Simulation summary

AuCu2Pt in F-43m was studied in rVV10, where its N(E) within ~0.2 eV of E_F equals 0.364 states/eV per atom and its average electron speed at the Fermi level equals 7.345 10⁵ m/s.
SnSi2 in I4/mmm (at p = 3 GPa) was studied in PBEsol, where its N(E) within ~0.2 eV of E_F equals 0.450 states/eV per atom, its average electron speed at the Fermi level equals 12.80 10⁵ m/s and its ΔH relative to Imma equals 89.06 meV atom⁻¹.
Within PBEsol, Ga2NP in P4/mmm is found to have a N(E) within ~0.2 eV of E_F of 0.392 states/eV per atom and an average electron speed at the Fermi level of 5.723 10⁵ m/s.
A freestanding sheet of ReSTe was studied in LDA, where its N(E) within ~0.2 eV of E_F equals 0.737 states/eV per atom.
Within r2SCAN, Hf2Au3Ga3 in Amm2 (uniaxial [001] strain of -2.4%) is found to have a N(E) within ~0.2 eV of E_F of 0.456 states/eV per atom.
CaTiAsBr in Pmm2 (using the CaTiAsI cell parameters) was studied in PBE (remark: doubtful), where its N(E) within ~0.2 eV of E_F equals 0.325 states/eV per atom and its spin polarization near E_F equals 96.73 %.
BaPd2CTe in P4mm (-3% biaxial strain in the (001) plane) was studied in PBEsol, where its N(E) within ~0.2 eV of E_F equals 0.452 states/eV per atom, its energy relative to the unstrained structure equals 14.12 meV atom⁻¹ and its mean in-plane stress σ_∥ (positive = tensile) equals -3.807 GPa.
C15 HfW2 (+3% [111] uniaxial strain, lateral dimensions fixed) was studied in PBE, where its N(E) within ~0.2 eV of E_F equals 0.434 states/eV per atom, its energy relative to the unstrained structure equals 17.46 meV atom⁻¹ and its σ (uniaxial, tension positive) equals 10.06 GPa.
Within PBE, Pd4Au3Ag in C2/m ((100) in-plane biaxial strain of +3%) is found to have a N(E) within ~0.2 eV of E_F of 0.606 states/eV per atom and a mean in-plane stress σ_∥ (positive = tensile) of 3.786 GPa.
Within PBE, Y2PtZn in P4/mmm (+1% biaxial strain in the (001) plane, other dimensions held) is found to have a N(E) within ~0.2 eV of E_F of 0.595 states/eV per atom, an average electron speed at the Fermi level of 4.674 10⁵ m/s, an energy relative to the unstrained structure of 2.359 meV atom⁻¹ and a mean in-plane stress σ_∥ (positive = tensile) of 1.903 GPa.
B2 YZn in Pm-3m was studied in r2SCAN, where its N(E) within ~0.2 eV of E_F equals 0.888 states/eV per atom and its average electron speed at the Fermi level equals 3.921 10⁵ m/s.
Within LDA, W2SbP2 in P63/mmc is found to have a N(E) within ~0.2 eV of E_F of 0.691 states/eV per atom.
Pb3GeSn2 in P3m1 (at p = 2 GPa) was studied in optB86b-vdW, where its N(E) within ~0.2 eV of E_F equals 0.181 states/eV per atom.
La2Co2I in P-6m2 was studied in PBE, where its N(E) within ~0.2 eV of E_F equals 0.889 states/eV per atom.
Within PBEsol, Mg3Ir in P63/mmc ((0001) in-plane biaxial strain of +4.5%) is found to have a N(E) within ~0.2 eV of E_F of 0.384 states/eV per atom, an energy relative to the unstrained structure of 41.86 meV atom⁻¹ and a mean in-plane stress σ_∥ (positive = tensile) of 7.364 GPa.
Within r2SCAN, Ag2PbSiO4 in Pmmm is found to have a N(E) within ~0.2 eV of E_F of 0.191 states/eV per atom.